Na2LiRhH6 in Fm-3m, (110) surface, 10.2 Å film by DFT (PBEsol) => IP 5.43 eV